Simulation summary

HSE06-D3(BJ)//r2SCAN+rVV10 with a ωB97M-V cluster correction gives the reaction O-WF5* + AlEt3 → O-WEtF4* + AlEt2F (ligand swap with a co-reactant; following O-H* + WF6 → O-WF5* + HF; the grafted W is bonded to one O of the surface) on SiO$_2$(101) surface (α-cristobalite) bearing 4.9 OH/nm² as single silanols (1.63 nm² supercell) (remark: not checked against measurements; the saddle covers only part of the step) a surface reaction barrier from the adsorbed reactant, E$_{act}$ of 0.65 eV, an apparent activation energy (TS relative to the separated reactants) of -0.69 eV, an activation energy of the reverse reaction starting from the adsorbed products of 1.54 eV and an E$_a$,overall incl. desorption (largest energy increase from any state to a later one) of 1.65 eV.